Computed values

crystal & space group & case & theory & Bader charge of the Cd atom in charge state +3 [e] & Bader charge of the Cd atom in charge state +2 [e] & Bader charge of the Cd atom in charge state +1 [e] & Bader charge of the Cd atom in charge state -3 [e] \\
\hline
B-tantala & C2/c & point defect Cd$_{\mathrm{Ta}}$ & r2SCAN & 1.41 & 1.41 & 1.41 & 1.41 \\